First-principles data

SiO2/Si3N4, N atom (bonded to 1 N at 1.43 Å and 2 Si at 1.72 to 1.74 Å; 3.5 Å from the defect's centre; 3.0 Å into the amorphous Si3N4 from the interface) at interstitial O (charge 0; 0.5 Å into the amorphous Si3N4 from the interface) in a stack by r2SCAN ΔSCF on HSE06 geometries (remark: atoms' shifts narrowly missed their lab check; one small model of the interface) -> core-level N 1s binding-energy shift (relative to the mean line inside the amorphous Si3N4 without the defect) 1.04 eV
elementary step Si(CH3)(CHCH2)* → SiCH3* + CH2CH* over Al/Cu-terminated CuAl2(101) (θ phase) by harmonic transition-state theory on RPBE//rev-vdW-DF2 (remark: the surface itself rearranges) -> log10 of the forward rate constant in s⁻¹ (200 °C) 7.5, log10 of the forward rate constant in s⁻¹ (300 °C) 8.6, log10 of the forward rate constant in s⁻¹ (400 °C) 9.3, log10 of the backward rate constant in s⁻¹ (300 °C, per site at unit coverages) 4.7
SiO2 on Si0.75Ge0.25(001) pseudomorphic to Si, Si atom (bonded to 3 Si at 2.37 to 2.38 Å; 3.8 Å from the defect's centre; 1.7 Å into the Si0.75Ge0.25 from the interface) at a Si vacancy (charge 0; 2.0 Å into the Si0.75Ge0.25 from the interface) in a stack by PBEsol ΔSCF on HSE06 geometries (remark: atoms' shifts narrowly missed their lab check; one small model of the interface; the alloy is an ordered stand-in; atoms move off their sites; the frozen core made Si's shifts 12% too large in test molecules) -> core-level Si 2p binding-energy shift (relative to the mean line inside the Si0.75Ge0.25 without the defect) -0.59 eV, initial-state part of the Si 2p shift (relative to the mean line inside the Si0.75Ge0.25 without the defect) -0.54 eV, final-state (screening) part of the Si 2p shift (relative to the mean line inside the Si0.75Ge0.25 without the defect) -0.05 eV
Pca2_1 Hf0.5Zr0.5O2(111) ferroelectric capacitor with Rh(111) electrodes under short-circuit boundary conditions, 6 cation planes thick, ordered alloy, fcc Rh strained to fit the film, abrupt single-domain model, polarization counted from cubic fluorite, with 1/2 O added and 1/2 H added for each outermost cation at its top interface, polarized toward the top interface by PBEsol with a finer k-mesh on r2SCAN+rVV10 geometries (remark: not checked against measurements; includes any change in the interface's reconstruction) -> energy change from the stoichiometric interface (relative to O2 and H2 at 0 K, uncorrected) -2.77 eV per OH added
H adatom on Ir(211) already carrying 9.1 CO species/nm², lateral cell area: 1.09 nm² by optB88-vdW//rev-vdW-DF2 (remark: the same calculation in rev-vdW-DF2 missed its lab check on clean surfaces) -> formation energy (against H2(g)) -0.39 eV, change in adsorption energy from the clean surface (positive if weaker) 0.32 eV
atomic I adsorbed on Ni-terminated δ-Ni2Si(100) (axes b < a < c) precovered with 22.9 Ni per nm², lateral cell area: 1.05 nm² by RPBE//rev-vdW-DF2 (remark: the same calculation in rev-vdW-DF2 missed its lab check on clean surfaces) -> adsorption energy (negative if bound) -2.58 eV, change in adsorption energy from the clean surface (positive if weaker) -0.04 eV
aluminium (Al) (Fm-3m), dissolved Li by PBEsol on r2SCAN geometries (remark: the same calculation in r2SCAN missed its lab check on differences between solutes) -> equilibrium activation energy of diffusion by vacancies, from its most stable site 1.40 eV
Fe_In with added H near the a-HfO2/a-In2O3 interface, in the amorphous In2O3, 3.0 Å away from interface 1 by DFT-r2SCAN (remark: one site in one model; includes a wider rearrangement of the stack; not checked against measurements) -> passivation reaction energy (negative if exothermic) exchanging atoms with H2 molecules (Fermi level at mid-gap of amorphous In2O3) -2.03 eV